Computed values

At the HISS level, carbon at a substitutional site adjacent to phosphorus at a substitutional site (CGe–PGe) in germanium (Ge) (net spin 1 μB at charge 0 and 0 μB at charge -1) (remark: the pair isn't bound at some charges; such values missed their lab check) shows a vertical photoionization energy (electron release from charge -1) of 0.38 eV, a vertical emission energy if radiative (hole capture at charge -1) of 0.68 eV and a vertical photoionization energy (hole release from charge 0) of 1.01 eV.